First-principles data

When Re₇W in Pmmm, No. 47 is calculated with SCAN, the density of states within about 0.2 eV of the Fermi level is 0.688 states/eV per atom.
We ran PET-MAD-S 1.6 (machine-learned potential) on Al₃B₃PSb₅ in P3m1, No. 156 and found that its volume is 22.0 Å³ per atom.